Al6As5Sb (C222), at 2 GPa
functional: GFN1-xTB (tight binding)
mean atomic volume: 21.7 Å³ per atom